Simulation summary

Calculations on a free-standing (011) film of 8 cation layers cut from polar orthorhombic (Pca21) Hf0.5Zr0.5O2 (polar axis c, Hf and Zr in alternate planes, with 1 × (O²⁻ added on the positive face and O²⁻ taken off on the negative face) per 37 Å² cell) with one-shot HSE06 on r²SCAN+rVV10 orbitals and geometries (remark: not checked against measurements; the bare film is only metastable; it may have no barrier to the lower form; only metastable) yield a change in ionisation energy from the bare film (from the bulk band edge, mean of both faces) of 0.25 eV.